Formula  Space group  System  Theory  Remark  Result
Mn2CoRu3Sn2  Fmmm  -  MACE-MPA-0 (machine-learned potential)  -  heat of formation -0.05 eV/atom
hexagonal Y₂TeS  No. 194  -  PBEsol  -  C33 140.5 GPa; C44 74.68 GPa; Poisson's ratio (Hill) 0.262; v_L (polycrystal) 5.019 km/s; S-wave velocity of the polycrystalline material 2.850 km/s; Debye temperature from elastic wave velocities 327.5 K
hexagonal barium disilicide  No. 191  -  HSE06  -  minimum optical phonon frequency ω_min at the Γ point (imaginary modes negative) -118.3 cm⁻¹
InGa5BAs7  R3m  -3% uniaxial strain along [0001]  PET-OMAD-S+D3(BJ) (machine-learned potential)  -  minimum optical phonon frequency ω_min at the Γ point (imaginary modes negative) 28.92 cm⁻¹
monoclinic AuPS₂  No. 8  +1.6% uniaxial strain parallel to [001]  HSE06+D3  -  calculated bandgap 0.98 eV
monoclinic lutetium titanate  No. 12  -  PET-OMat-S (machine-learned potential)  without LO-TO splitting  highest Γ-point phonon frequency 835 cm⁻¹
monoclinic Zn₄SSe₃  No. 8  -  vdW-DF2  doubtful: it includes the strain energy of another functional's geometry  heat of formation -0.74 eV/atom
w-boron nitride  -  -2.4% uniaxial strain parallel to [112̄0]  GFN1-xTB (tight binding)  -  strain energy per atom 9.676 meV atom⁻¹; stress along the uniaxial loading direction (positive for tension) -22.25 GPa
tetragonal In₃PtLa  No. 107  (001) biaxial strain, ε = -1%  LDA  -  calculated bandgap 0.00 eV
monoclinic MgBaB₂O₅  No. 5  -  HSE06  -  cell volume per atom 13.3 A^3/atom
tetragonal Pt₄Ti₂HfSb₄  No. 121  -  PET-MAD-S 1.6 (machine-learned potential)  without LO-TO splitting  highest Γ-point phonon frequency 227 cm⁻¹
tetragonal Bi₂Ca₄O  No. 139  -  PBEsol  -  cell volume per atom 25.7 A^3/atom
rhombohedral SrMgNF  No. 160  -  PBEsol  -  heat of formation -1.73 eV/atom
trigonal Sn₂HfS₂Se₄  No. 156  -  rVV10  -  bulk modulus B 36 GPa
NiAuIn  Imma  +2% uniaxial strain along [010]  WC  -  D(E) averaged from about 0.2 eV below to about 0.2 eV above E_F 0.443 states/eV per atom
La2O2Se  I4/mmm  +0.5% biaxial strain in the (001) plane  r²SCAN  -  lattice strain perpendicular to the (001) planes -0.335 %
hexagonal ZnLiHf  No. 187  -  PBEsol  -  D(E) averaged from about 0.2 eV below to about 0.2 eV above E_F 0.602 states/eV per atom; mean Fermi velocity ⟨v_F⟩ 3.452 10⁵ m/s; G_VRH 42.16 GPa; Hill Young's modulus E_H 106.6 GPa; C11 145.9 GPa; C12 32.12 GPa
Y6Zn3AlGa2  Immm  +3.6% uniaxial strain along [001], other dimensions held  PET-OMat-S (machine-learned potential)  -  minimum optical phonon frequency ω_min at the Γ point (imaginary modes negative) 61.52 cm⁻¹
tetragonal ZnSr₃  No. 123  -  r2SCAN+rVV10  -  cell volume per atom 41.2 A^3/atom
AlB2-type chromium diboride  -  biaxially strained by +2.25% in the (112̄0) plane, cell otherwise fixed  SOGGA  -  magnetic moment 0.22 μB/atom
orthorhombic TaV₂HfC₄  No. 25  -  HSE06  -  cell volume per atom 10.3 A^3/atom
tetragonal NiPtSi  No. 131  -  MACE-MPA-0 (machine-learned potential)  -  minimum optical phonon frequency ω_min at the Γ point (imaginary modes negative) 103.1 cm⁻¹
MgIr3  Imm2  -  r²SCAN  without LO-TO splitting  highest Γ-point phonon frequency 340 cm⁻¹
tetragonal GaCo₂Sc₃  No. 123  -  r2SCAN+SOC  -  magnetic moment 0.18 μB/atom